Computed values

Compound & Symmetry & Functional & Result \\
\hline
FrCdI$_3$ & C2/m & PET-MAD-S 1.6 (machine-learned potential) & isotropic shear modulus μ (Hill approximation) 4.46 GPa; Young's modulus E in the Hill approximation 11.21 GPa; Poisson's ratio (Voigt–Reuss–Hill average) 0.257; isotropic aggregate V$_P$ 1.663 km s⁻¹; shear sound speed (polycrystalline) 0.951 km s⁻¹; Debye temperature from elastic wave velocities 86.42 K \\
Hg2GeSiP4 & I-4 & HSE & isotropic shear modulus μ (Hill approximation) 45.14 GPa; Young's modulus E in the Hill approximation 113.7 GPa; C$_{11}$ 121.3 GPa; C$_{12}$ 56.17 GPa; C$_{13}$ 59.94 GPa; C$_{33}$ 113.5 GPa \\
Ca$_8$Pd$_5$AuZn$_2$ & Fmm2 & MACE-MPA-0 (machine-learned potential) & isotropic shear modulus μ (Hill approximation) 20.47 GPa; Young's modulus E in the Hill approximation 52.85 GPa; ω$_{max}$(Γ) of the simulation cell 178.6 cm^-1; mixing energy relative to Ca$_4$Au$_3$Zn and Ca$_4$Pd$_3$Zn in the Pmm2 structure -4.587 meV per atom; Poisson's ratio (Voigt–Reuss–Hill average) 0.291; isotropic aggregate V$_P$ 3.755 km s⁻¹ \\
K2Pd2CoS4 & Fmmm & MACE-MPA-0 (machine-learned potential) & isotropic shear modulus μ (Hill approximation) 7.51 GPa; Young's modulus E in the Hill approximation 19.77 GPa; Poisson's ratio (Voigt–Reuss–Hill average) 0.317; isotropic aggregate V$_P$ 2.780 km s⁻¹; shear sound speed (polycrystalline) 1.440 km s⁻¹; Debye temperature from elastic wave velocities 165.6 K \\